Calculated properties

low-density amorphous structure of InGaZnO4 at 5.24 grams per cubic centimetre, O atom (bonded to 1 In and 2 Ga at 1.87 to 2.09 Å), defect-free, quenched sample 3 by HSE06 on r²SCAN geometries (remark: such values missed their lab check; a learned potential made the glass) -> quadrupole coupling C_Q of ¹⁷O 4.93 MHz